DFT results

Calculations on tetragonal intermetallic RuCoPtNi (1 1 0) (space group P4mm) (7.4 Å film) with r2SCAN meta-GGA yield a net moment of 0.80 μB/atom.

With DFT-LDA, we obtain for a (001)-cut slab of W2MoSi6 (tungsten molybdenum silicide) (about 10 Å thick ({100} on the underlying tetragonal axes), with Hf for the outermost W) a net moment of 0.00 μB/atom.